Hf10NiSnSb4 (I422), 119Sn Mössbauer spectrum; DFT-r2SCAN; isomer shift against CaSnO3 or SnO2 (Sn): 1.55 mm/s; quadrupole splitting (Sn): -0.66 mm/s; field gradient Vzz (Sn): 7.93 ×10²¹ V/m²; field gradient's asymmetry (Sn): 0.00
SnNa (#142), 119Sn Mössbauer resonance; DFT-r2SCAN; isomer shift against CaSnO3 or SnO2 (Sn): 2.42 mm/s; quadrupole splitting (Sn): 0.60 mm/s; field gradient Vzz (Sn): -6.76 ×10²¹ V/m²; field gradient's asymmetry (Sn): 0.63